Relaxed structures from a DFT study of atomic I adsorbed on Si-terminated PtSi(011) (axes b < a < c) precovered with 17.7 Pt per nm²

They can include metastable forms and reference structures, such as a clean host or a free molecule. Learned potentials proposed many of the starting structures, and made any amorphous part.

A slab (IPt76Si48), relaxed in rev-vdW-DF2 with the first 48 atoms held:
125
Lattice="13.2958 0 0 -5.9615 11.8844 0 0 0 25" pbc="T T F"
Si 6.135 1.099 6
Si 12.101 1.52 6
Si 1.321 4.07 6
Si 7.286 4.491 6
Si -3.494 7.041 6
Si 2.472 7.462 6
Si 4.988 10.012 6
Si -2.342 10.433 6
Pt 3.877 0.831 6.859
Pt 8.06 2.352 6.859
Pt -0.938 3.802 6.859
Pt 3.245 5.323 6.859
Pt 7.544 6.773 6.859
Pt -1.569 8.294 6.859
Pt 2.729 9.744 6.859
Pt 6.912 11.265 6.859
Pt 10.164 0.376 7.21
Pt 1.167 1.826 7.21
Pt 5.35 3.347 7.21
Pt 9.648 4.797 7.21
Pt 0.535 6.318 7.21
Pt 4.834 7.768 7.21
Pt -4.279 9.289 7.21
Pt 0.019 10.739 7.21
Si 7.906 0.108 8.069
Si 10.422 2.658 8.069
Si 3.091 3.079 8.069
Si 5.607 5.629 8.069
Si -1.723 6.051 8.069
Si 0.793 8.601 8.069
Si 6.758 9.022 8.069
Si -4.021 11.572 8.069
Si 4.608 0.151 9.099
Si 7.124 2.701 9.099
Si -0.206 3.122 9.099
Si 2.31 5.672 9.099
Si 8.275 6.093 9.099
Si -2.505 8.643 9.099
Si 3.461 9.065 9.099
Si 5.977 11.615 9.099
Pt 0.567 0.984 9.958
Pt 4.866 2.433 9.958
Pt 9.049 3.955 9.958
Pt 0.051 5.405 9.958
Pt 4.234 6.926 9.958
Pt 8.533 8.376 9.958
Pt -0.58 9.897 9.958
Pt 3.719 11.347 9.958
Pt 11.149 1.954 10.238
Pt 2.163 3.426 10.225
Pt 5.83 9.38 10.216
Pt 6.943 0.456 10.258
Pt 6.345 4.94 10.303
Pt -2.688 6.403 10.262
Pt 1.521 7.9 10.258
Pt -3.279 10.887 10.307
Si 8.867 1.701 11.132
Si -1.949 4.261 11.076
Si -0.754 7.641 11.137
Si 1.724 10.205 11.114
Si 2.93 1.272 11.192
Si 4.116 4.619 11.199
Si 6.599 7.214 11.16
Si 7.782 10.57 11.186
Si 0.777 4.661 12.208
Si 4.451 10.605 12.208
Si -0.439 1.224 12.301
Si 5.509 1.667 12.268
Si 8.01 4.243 12.287
Si 3.214 7.176 12.314
Si 9.171 7.606 12.255
Si -1.612 10.206 12.288
Pt 5.204 8.392 12.739
Pt 1.533 2.451 12.779
Pt 10.458 1.059 12.881
Pt 0.815 6.998 12.931
Pt 10.031 5.426 12.99
Pt 0.403 11.365 12.986
Pt -1.191 3.488 13.139
Pt 5.673 3.947 13.149
Pt -3.948 9.876 13.131
Pt 3.03 4.992 13.232
Pt 2.505 9.452 13.2
Pt 6.731 10.935 13.241
Pt 7.82 1.982 13.277
Pt 7.276 6.431 13.33
Pt -1.825 7.947 13.262
Pt 3.604 0.497 13.377
Si 9.797 3.249 14.217
Si 0.17 9.194 14.227
Si -1.006 5.773 14.27
Si 2.735 11.716 14.337
Si 4.38 2.46 14.68
Si 8.057 8.373 14.676
Pt 3.771 7.343 14.81
Pt 0.04 1.474 14.88
Si -4.23 11.601 14.894
Si 5.523 5.672 14.986
Pt 5.899 9.17 15.248
Pt 2.208 3.261 15.32
Pt 5.175 11.796 15.345
Pt 1.536 5.857 15.407
Pt 6.423 1.817 15.787
Pt -0.312 4.067 15.849
Pt -3.221 7.756 15.829
Pt 10.471 5.118 15.932
Pt 0.868 11.067 15.919
Pt 3.387 9.969 15.967
Pt 4.398 0.095 16.131
Pt 10.977 2.408 16.073
Pt 7.995 6.057 16.104
Pt 1.352 8.348 16.078
Pt 8.53 3.394 16.228
Pt -1.103 9.333 16.224
Pt -0.757 6.718 16.397
Pt 8.887 0.782 16.484
Pt 3.715 5.164 16.578
Pt 7.348 11.137 16.592
Pt -3.468 10.255 16.696
Pt 6.174 4.278 16.777
Pt 2.004 1.047 16.862
Pt 4.149 2.598 17.07
Pt 5.664 7.002 17.054
Pt 7.816 8.575 17.069
I 3.881 8.525 18.302

A slab (IPt76Si48), relaxed in rev-vdW-DF2 with the first 48 atoms held:
125
Lattice="13.2958 0 0 -5.9615 11.8844 0 0 0 25" pbc="T T F"
Si 6.135 1.099 6
Si 12.101 1.52 6
Si 1.321 4.07 6
Si 7.286 4.491 6
Si -3.494 7.041 6
Si 2.472 7.462 6
Si 4.988 10.012 6
Si -2.342 10.433 6
Pt 3.877 0.831 6.859
Pt 8.06 2.352 6.859
Pt -0.938 3.802 6.859
Pt 3.245 5.323 6.859
Pt 7.544 6.773 6.859
Pt -1.569 8.294 6.859
Pt 2.729 9.744 6.859
Pt 6.912 11.265 6.859
Pt 10.164 0.376 7.21
Pt 1.167 1.826 7.21
Pt 5.35 3.347 7.21
Pt 9.648 4.797 7.21
Pt 0.535 6.318 7.21
Pt 4.834 7.768 7.21
Pt -4.279 9.289 7.21
Pt 0.019 10.739 7.21
Si 7.906 0.108 8.069
Si 10.422 2.658 8.069
Si 3.091 3.079 8.069
Si 5.607 5.629 8.069
Si -1.723 6.051 8.069
Si 0.793 8.601 8.069
Si 6.758 9.022 8.069
Si -4.021 11.572 8.069
Si 4.608 0.151 9.099
Si 7.124 2.701 9.099
Si -0.206 3.122 9.099
Si 2.31 5.672 9.099
Si 8.275 6.093 9.099
Si -2.505 8.643 9.099
Si 3.461 9.065 9.099
Si 5.977 11.615 9.099
Pt 0.567 0.984 9.958
Pt 4.866 2.433 9.958
Pt 9.049 3.955 9.958
Pt 0.051 5.405 9.958
Pt 4.234 6.926 9.958
Pt 8.533 8.376 9.958
Pt -0.58 9.897 9.958
Pt 3.719 11.347 9.958
Pt 11.144 1.951 10.244
Pt 2.162 3.438 10.223
Pt 1.521 7.898 10.244
Pt 5.832 9.368 10.234
Pt 6.945 0.46 10.264
Pt 6.351 4.944 10.303
Pt -2.689 6.4 10.256
Pt -3.283 10.881 10.286
Si 2.935 1.276 11.14
Si 8.868 1.708 11.144
Si -1.953 4.26 11.083
Si -0.757 7.638 11.127
Si 1.724 10.204 11.087
Si 4.116 4.632 11.193
Si 6.596 7.209 11.201
Si 7.787 10.561 11.195
Si 5.548 1.683 12.242
Si 0.787 4.656 12.208
Si 4.453 10.597 12.212
Si -0.457 1.195 12.31
Si 8.028 4.262 12.31
Si 3.225 7.168 12.306
Si 9.174 7.611 12.271
Si -1.583 10.19 12.271
Pt 1.524 2.425 12.741
Pt 5.197 8.392 12.797
Pt 10.458 1.05 12.905
Pt 0.825 7.007 12.894
Pt 10.036 5.436 12.995
Pt 0.424 11.38 12.999
Pt -1.183 3.489 13.14
Pt 5.688 3.954 13.123
Pt -3.924 9.901 13.107
Pt 3.043 4.988 13.244
Pt 2.481 9.44 13.159
Pt 3.653 0.506 13.292
Pt 7.82 2.005 13.286
Pt -1.816 7.938 13.261
Pt 6.722 10.886 13.261
Pt 7.274 6.457 13.396
Si 0.163 9.204 14.217
Si 9.84 3.217 14.263
Si -0.981 5.766 14.277
Si 2.732 11.716 14.308
Si 4.356 2.475 14.644
Si 8.005 8.492 14.644
Pt 0.05 1.347 14.802
Si -4.082 11.749 14.848
Si 5.384 5.666 14.896
Pt 3.653 7.394 14.882
Pt 2.162 3.23 15.268
Pt 5.829 9.183 15.348
Pt 1.456 5.841 15.369
Pt 5.168 11.751 15.358
Pt 6.346 1.759 15.806
Pt -0.359 4.017 15.835
Pt -3.302 7.702 15.759
Pt 10.432 5.066 15.928
Pt 3.295 9.962 15.9
Pt 0.768 11.021 15.924
Pt 4.244 0.076 16.078
Pt 7.994 5.971 16.138
Pt 1.26 8.331 16.094
Pt 10.969 2.344 16.177
Pt 8.476 3.33 16.212
Pt -1.224 9.318 16.159
Pt -0.829 6.699 16.416
Pt 8.812 0.718 16.454
Pt 3.634 5.165 16.586
Pt -3.67 10.219 16.554
Pt 6.093 4.245 16.669
Pt 5.602 6.951 16.88
Pt 1.904 1.01 17.011
Pt 4.065 2.584 17.034
Pt 7.104 11.039 17.025
Pt 7.739 8.47 17.059
I -0.459 1.492 18.294

A slab (IPt76Si48), relaxed in rev-vdW-DF2 with the first 48 atoms held:
125
Lattice="13.2958 0 0 -5.9615 11.8844 0 0 0 25" pbc="T T F"
Si 6.135 1.099 6
Si 12.101 1.52 6
Si 1.321 4.07 6
Si 7.286 4.491 6
Si -3.494 7.041 6
Si 2.472 7.462 6
Si 4.988 10.012 6
Si -2.342 10.433 6
Pt 3.877 0.831 6.859
Pt 8.06 2.352 6.859
Pt -0.938 3.802 6.859
Pt 3.245 5.323 6.859
Pt 7.544 6.773 6.859
Pt -1.569 8.294 6.859
Pt 2.729 9.744 6.859
Pt 6.912 11.265 6.859
Pt 10.164 0.376 7.21
Pt 1.167 1.826 7.21
Pt 5.35 3.347 7.21
Pt 9.648 4.797 7.21
Pt 0.535 6.318 7.21
Pt 4.834 7.768 7.21
Pt -4.279 9.289 7.21
Pt 0.019 10.739 7.21
Si 7.906 0.108 8.069
Si 10.422 2.658 8.069
Si 3.091 3.079 8.069
Si 5.607 5.629 8.069
Si -1.723 6.051 8.069
Si 0.793 8.601 8.069
Si 6.758 9.022 8.069
Si -4.021 11.572 8.069
Si 4.608 0.151 9.099
Si 7.124 2.701 9.099
Si -0.206 3.122 9.099
Si 2.31 5.672 9.099
Si 8.275 6.093 9.099
Si -2.505 8.643 9.099
Si 3.461 9.065 9.099
Si 5.977 11.615 9.099
Pt 0.567 0.984 9.958
Pt 4.866 2.433 9.958
Pt 9.049 3.955 9.958
Pt 0.051 5.405 9.958
Pt 4.234 6.926 9.958
Pt 8.533 8.376 9.958
Pt -0.58 9.897 9.958
Pt 3.719 11.347 9.958
Pt 11.148 1.952 10.241
Pt 2.165 3.426 10.232
Pt 1.518 7.894 10.249
Pt 5.832 9.368 10.225
Pt 6.939 0.461 10.255
Pt 6.349 4.944 10.305
Pt -2.69 6.407 10.254
Pt -3.278 10.891 10.307
Si 8.872 1.698 11.126
Si -1.949 4.263 11.072
Si -0.76 7.643 11.131
Si 1.718 10.206 11.082
Si 2.928 1.273 11.196
Si 4.117 4.622 11.197
Si 6.61 7.208 11.194
Si 7.782 10.57 11.179
Si 0.785 4.65 12.206
Si 4.457 10.585 12.204
Si -0.431 1.223 12.299
Si 5.508 1.68 12.265
Si 8.009 4.273 12.29
Si 3.213 7.167 12.304
Si 9.172 7.62 12.276
Si -1.612 10.22 12.283
Pt 1.542 2.448 12.793
Pt 5.2 8.367 12.763
Pt 10.445 1.04 12.897
Pt 0.804 6.988 12.915
Pt 10.047 5.436 12.983
Pt 0.414 11.383 12.992
Pt -1.191 3.459 13.125
Pt 5.677 3.957 13.149
Pt 2.477 9.423 13.145
Pt -3.939 9.896 13.133
Pt 3.047 5 13.244
Pt 6.724 10.943 13.222
Pt 7.814 2.008 13.255
Pt -1.82 7.964 13.26
Pt 3.617 0.504 13.381
Pt 7.295 6.44 13.391
Si 9.8 3.257 14.191
Si -1.004 5.775 14.242
Si 0.17 9.212 14.205
Si 2.699 11.707 14.273
Si 4.387 2.463 14.677
Si 8.131 8.393 14.72
Pt 0.063 1.468 14.897
Si 5.427 5.713 14.911
Pt 3.727 7.43 14.887
Si -4.186 11.601 14.917
Pt 5.969 9.17 15.233
Pt 2.215 3.278 15.339
Pt 1.543 5.869 15.398
Pt 5.213 11.788 15.377
Pt 6.431 1.818 15.801
Pt -0.313 4.088 15.808
Pt 10.492 5.122 15.945
Pt 3.4 10.002 15.86
Pt 0.89 11.058 15.95
Pt 10.991 2.413 16.038
Pt -3.234 7.768 15.988
Pt 1.361 8.365 16.055
Pt 4.421 0.105 16.155
Pt 8.537 3.403 16.191
Pt 8.055 6.044 16.153
Pt -1.09 9.355 16.21
Pt 8.898 0.782 16.403
Pt -0.758 6.746 16.367
Pt 3.696 5.198 16.624
Pt 7.391 11.152 16.588
Pt 6.165 4.312 16.667
Pt -3.434 10.286 16.759
Pt 2.027 1.071 16.878
Pt 5.653 6.971 16.986
Pt 4.166 2.624 17.06
Pt 7.864 8.58 17.234
I 5.775 8.985 18.804
